Calculated properties

SOGGA predicts that tetragonal PtCoZr4 [#97] has an electronic DOS in a window of about ±0.2 eV centered on the Fermi energy of 1.352 states/eV per atom.
WC gives a thin film exposing the (100) face of Ni5Pd2Co2 (ca. 10 Å thick, in the ordered crystal's own setting, outermost Co sites occupied by Fe) a WF of 3.9 eV.
hybrid DFT (HSE06) gives a (001)-oriented monoclinic RhNb surface [#10] (thickness t = 11.3 Å) a computed energy band gap of 0.0 eV. In experiments on bulk RhNb (phase not stated), the band gap is 0 eV (a metal, no gap).
hybrid DFT (HSE06) gives the (010) surface of Ti2GeO6 [C2/c] (12.3 Å film) a computed energy band gap of 4.8 eV.
PBEsol+DMFT predicts that Fe2PtB2 [P4/mbm] has a highest long-lived on-site d-electron moment in the paramagnetic (PM) phase of 1.333 Bohr magnetons, a maximum short-time (τ = 0) d-shell moment of 2.147 Bohr magnetons and a ratio of the quasiparticle effective mass to the band mass of 2.893.
hybrid DFT (HSE06) gives trigonal InZnAg [#156] an electronic DOS in a window of about ±0.4 eV centered on the Fermi energy of 0.276 states/eV per atom.
DFT (PBEsol) gives hexagonal AuNi4La [#187] an electronic DOS in a window of about ±0.4 eV centered on the Fermi energy of 1.029 states/eV per atom, a spin polarization near the Fermi level of -22.82 % and a largest single-site spin moment (m_max) of 0.251 Bohr magnetons.
DFT (PBEsol) predicts that a (0001)-oriented rhombohedral V3C2 surface [#167] (thickness t = 4.6 Å) has a WF of 5.3 eV.
AM05 gives a (110)-oriented cubic HgSr2Ge surface [#225] (thickness t = 10.9 Å) an IP of 1.9 eV.
DFT (PBEsol) predicts that monoclinic MgSbSe2Br [#12] has an average volume per atom of 25 Å^3/atom.
DFT (r2SCAN) predicts that V_{P}⁰ (site 1 of 3) in rhombohedral Al7P3As4 [#160] (supercell of 56 atoms) has an average outward relaxation of the first-neighbor shell around the defect of -0.153 Å and a maximum host-atom displacement of 0.484 Å.
PET-OMat-S (machine-learned potential) gives In2AlGaS4 [C2] an enthalpy of formation of -0.7 eV per atom.
PET-OMat-S (machine-learned potential) predicts that rhombohedral AlCr2C [#160] has an average volume per atom of 11 Å^3/atom.
r2SCAN+SOC gives a neutral Zn vacancy (site 1 of 3) in MgAu6Zn5 [C2/m] (24-atom cell, from the pure elements) (remark: doubtful: it includes the strain energy of another functional's geometry) an E_form of 0.6 eV.
DFT (PBEsol) predicts that Vac_{Ti}⁰ in cubic RuV2Ti [#216] (supercell of 32 atoms) has an electronic DOS in a window of about ±0.4 eV centered on the Fermi energy of 1.180 states/eV per atom.
PET-MAD-S 1.6 (machine-learned potential) gives orthorhombic ordered Cd0.4Hg0.6S0.6Se0.4 [#44] a softest optical mode frequency at q = 0 (negative if unstable) of 21.36 cm-1.